Calculated properties

1. (100)-oriented CaMgBi surface (I4/mmm), 9.0 Å thick film: DFT-LDA E_vac − EF 3.3 eV
2. (101)-oriented Ni₄AgAl₅ surface (P4/mmm), 11.3 Å thick film: DFT (PBEsol) E_vac − EF 4.4 eV
3. niobium metal, (111)-cut slab, ~11 Å thick: HSE06 hybrid DFT E_vac − EF 4.2 eV
4. (001)-oriented anticotunnite magnesium silicide surface, 8.0 Å thick film: optB86b-vdW E_vac − EF 3.7 eV
5. (112̄0)-oriented Hf₂NiCu₃Al₂ surface (P3m1), 6.2 Å thick film: vdW-DF E_vac − EF 4.3 eV
6. (101)-oriented TiNb₂Si₂ surface (P4/mbm), 9.2 Å thick film: HSE06 hybrid DFT E_vac − EF 3.7 eV
7. (112̄0)-oriented PtAuBi₂ surface (R3̄m), 8.0 Å thick film: DFT (PBEsol) E_vac − EF 4.4 eV
8. (110)-oriented Mg₃PtPd surface (Cmcm), 8.8 Å thick film: optPBE-vdW E_vac − EF 3.8 eV
9. (001)-oriented NbW₆Mo₅ surface (Immm), 20.1 Å thick film: DFT-LDA E_vac − EF 4.6 eV
10. PdNi2P, (010) film, about 8 Å thick (on the ordered crystal's own axes), with Li for the outermost Pd: OFR2 E_vac − EF 3.5 eV
11. (311)-oriented L12 Fe₃Ga surface, 6.5 Å thick film: DFT (PBEsol) E_vac − EF 4.4 eV
12. (001)-oriented OsGa₂ surface (Fddd), 4.3 Å thick film: DFT (PBEsol) E_vac − EF 4.7 eV